Task: estimate the r²SCAN result for ordered Hf₀.₇₅Zr₀.₂₅O₂ (#121).
Answer: calculated band gap Eg 5.04 eV

Q: What does HSE06@PBE give for ordered Hf₀.₅Zr₀.₅Se₂ (#164) (under biaxial strain of +1.5% in the (0001) plane)?
A: The calculated band gap Eg is 0.99 eV.

Q: What does optB88-vdW give for ordered GaP₀.₄As₀.₄Sb₀.₂ (#160) ((0001)-plane biaxial strain: +3%, cell clamped out of plane)?
A: The calculated band gap Eg is 0.00 eV.

Task: estimate the rVV10 result for NaNbS₂ (#194).
Answer: calculated band gap Eg 0.60 eV

Task: estimate the GGA-PBE result for carobbiite (KF) ((111)-plane biaxial strain: +3.6%, cell clamped out of plane).
Answer: calculated band gap Eg 5.58 eV
Experimentally, unstrained KF (Fm-3m) has a band gap of 10.9 eV.

Task: estimate the B3LYP result for Sc2InAlN4 (P2/m).
Answer: calculated band gap Eg 3.04 eV

Task: estimate the WC result for HfGeO₄ (#166).
Answer: calculated band gap Eg 1.54 eV

Task: estimate the HSE06@PBE result for ordered SnGe₀.₅Si₀.₅O₃ (#146).
Answer: calculated band gap Eg 2.68 eV

Task: estimate the rev-vdW-DF2 result for Pb₂NbSnO₆ (#123) (at a pressure of 12 GPa).
Answer: calculated band gap Eg 0.00 eV

Task: estimate the GW (G₀W₀@PBE) result for ordered GaTe₀.₂₅Se₀.₅S₀.₂₅ (#156) (under biaxial strain of -3.6% in the (0001) plane).
Answer: calculated band gap Eg 1.01 eV

Q: What does revTPSS give for ordered Sn₀.₂₅Si₀.₇₅ (#160) (under biaxial strain of +3% in the (0001) plane)?
A: The calculated band gap Eg is 0.18 eV.

Task: estimate the DFT-LDA result for GaB₃N₄ (#12).
Answer: calculated band gap Eg 1.41 eV

Task: estimate the AM05 result for BiTaS4 (Cmmm).
Answer: calculated band gap Eg 0.00 eV

Q: What does GW (G₀W₀@LDA) give for AlN (sheared by +2.4% between the [0001] and [11̄00] axes)?
A: The calculated band gap Eg is 5.66 eV.
In the lab, unstrained AlN (wurtzite, P63mc) shows a band gap of 6.2 eV (300 K, direct).

Task: estimate the GGA-PBEsol result for Ta2NbSi6 (C222) (at 7.5 GPa).
Answer: calculated band gap Eg 0.00 eV

Q: What does HSE06@PBE give for ordered NaTa₀.₅Nb₀.₅O₃ (#146) ((0001)-plane biaxial strain: +2%, cell clamped out of plane)?
A: The calculated band gap Eg is 6.13 eV.